Simulation summary

1. CN5Ti6 in C2/m, no. 12, (100) in-plane biaxial strain of +2.25%, no out-of-plane cell relaxation: GFN1-xTB (tight binding) ΔE vs. the undeformed cell 16.20 meV/atom, mean biaxial stress (tension positive) 11.26 GPa
2. BrRb in Pm-3m, no. 221, under biaxial strain of +1% in the (001) plane: PBEsol+D3(BJ) ΔE vs. the undeformed cell 0.842 meV/atom, mean biaxial stress (tension positive) 0.461 GPa
3. ordered Ge1.5Si1.5N4 in R3, no. 146, (0001) in-plane biaxial strain of +1.6%, no out-of-plane cell relaxation: PET-MAD-S 1.6 (machine-learned potential) ΔE vs. the undeformed cell 10.02 meV/atom, mean biaxial stress (tension positive) 9.282 GPa
4. HfS3 in P21/m, no. 11, -3% strain along [001], no Poisson relaxation: CHGNet 0.3.0+D3(BJ) (machine-learned potential) ΔE vs. the undeformed cell 4.238 meV/atom, uniaxial stress σ (positive in tension) -2.530 GPa
5. ordered Sn0.5Si0.5O2 in Cmmm, no. 65, under biaxial strain of -1% in the (001) plane: rigid-ion Morse (force field) ΔE vs. the undeformed cell 3.147 meV/atom, mean biaxial stress (tension positive) -5.058 GPa
6. Mo2S7SeW2 in Pm, no. 6, -3% strain along [010], no Poisson relaxation: PET-OMAD-S+D3(BJ) (machine-learned potential) ΔE vs. the undeformed cell 12.41 meV/atom, uniaxial stress σ (positive in tension) -8.157 GPa
7. 24R-CSi in R3m, no. 160, under biaxial strain of +1.2% in the (0001) plane: MACE-MPA-0 (machine-learned potential) ΔE vs. the undeformed cell 5.349 meV/atom, mean biaxial stress (tension positive) 6.646 GPa
8. Ba3O9Ti2Zr in Pmm2, no. 25, -1% uniaxial strain parallel to [001]: PET-OMAD-S (machine-learned potential) ΔE vs. the undeformed cell 0.650 meV/atom, uniaxial stress σ (positive in tension) -1.579 GPa
9. orthorhombic PtSi, (001) in-plane biaxial strain of +2%, no out-of-plane cell relaxation: PET-OMAD-S (machine-learned potential) ΔE vs. the undeformed cell 14.34 meV/atom, mean biaxial stress (tension positive) 7.326 GPa
10. O8SiTi3 in C2/m, no. 12, under biaxial strain of -2% in the (001) plane: rigid-ion Morse (force field) ΔE vs. the undeformed cell 11.70 meV/atom, mean biaxial stress (tension positive) -9.611 GPa
11. GeHfO8Zr2 in P1, no. 1, -1.5% uniaxial strain parallel to [100]: GGA-PBE ΔE vs. the undeformed cell 1.790 meV/atom, uniaxial stress σ (positive in tension) -3.172 GPa
12. ZnIn2Te4 in I-4, +0.8% biaxial strain in the (001) plane: GGA-PBE ΔE vs. the undeformed cell 0.498 meV/atom, mean biaxial stress (tension positive) 0.295 GPa